Simulation summary

[DFT (PBEsol)] MgNiGa [P4/nmm]: shear modulus = 17 GPa, Young's modulus = 47 GPa
[r2SCAN+rVV10] niobium oxytriiodide (NbOI3) [C2], (30-2) facet: surface energy = 0.14 J/m²
[hybrid DFT (HSE06)] Gd2Ti2O7 [Fd-3m]: calculated least direct gap = 4.49 eV [measured: band gap 3.5 eV (cubic pyrochlore)]
[r2SCAN+U] KLiMnAs2O6 [P21]: bulk modulus = 36 GPa
[DFT (r2SCAN)] ScPtGa2 [Cmcm]: density = 9.34 g/cm³, energy above competing phases = -37 meV/atom, cohesive energy = 4.80 eV/atom, states at Fermi level = 0.35 per eV per atom
[r2SCAN+rVV10] Ba2InBi2F [P212121]: volume = 33.3 Å³ per atom
[DFT (r2SCAN)] Mg2FeTi3N6 [P21/m]: largest atomic moment = 3.51 μB, magnetisation = 0.00 T, size of the spin polarisation at Fermi level = 0.00 %, lead of parallel spins over the best other order = -31 meV per magnetic atom
[DFT (PBEsol)] K2BaGaTaN4 [Pnna]: net moment = 0.00 μB per atom
[DFT (r2SCAN)] (010) CuP15 surface [P21]: surface energy = 0.11 J/m²
[r2SCAN+rVV10] Cs2MgS3 [P-1], no spin: calculated band gap = 2.66 eV
[DFT (r2SCAN)] Zr9Ga2C6 [P-31m]: shear modulus = 92 GPa, Young's modulus = 223 GPa
[DFT (r2SCAN)] (001) V5Mn4Fe2 surface [I4/mmm]: surface energy = 2.81 J/m²
[DFT (r2SCAN)] Y2HfN3 [P-3m1]: bulk modulus = 204 GPa
[DFT (r2SCAN)] Nb3SiC [Cmcm]: bulk modulus = 231 GPa
[DFT (r2SCAN)] La4IrIn12 [Im-3m]: shear modulus = 42 GPa, Young's modulus = 103 GPa
[DFT (r2SCAN)] ZrTaGa4 [I-4m2]: density = 9.07 g/cm³, cohesive energy = 4.55 eV/atom, states at Fermi level = 0.384 per eV per atom
[DFT (r2SCAN)] Pb4Ru4O13 [Pmma]: net moment = 0.00 μB per atom
[r2SCAN+rVV10] Cs3Bi2Ta3O12 [P21/m]: volume = 20.1 Å³ per atom
[band alignment in G0W0 (on r2SCAN's bands)] (001) Ge7Se12Cl4 surface [P-4]: ionisation energy by G0W0 at the most stable face = 7.63 eV, electron affinity by G0W0 = 4.42 eV
[hybrid DFT (HSE06)] cubic HfO2 [Fm-3m]: energy of formation = -3.56 eV per atom [measured: HfO2 (phase not stated): formation enthalpy -1113 kJ/mol (298 K)]
[DFT (r2SCAN)] La3YIr2 [R-3m] (remark: the magnetic order is undecided): largest atomic moment = 0.03 μB, magnetisation = 0.04 T, size of the spin polarisation at Fermi level = 5 %
[RPA on RPBE's orbitals, for r2SCAN's lowest face] Ba3Y2O5F2 [I4/mmm]: surface energy by the RPA = 0.46 J/m²
[DFT (PBEsol)] ruthenium monosilicide (RuSi) [Pnma]: mean energy of a set of vacancies = 2.60 eV
[DFT (r2SCAN)] Ta3NbNi2 [Fd-3m], (111) surface, no spin: surface energy = 2.48 J/m²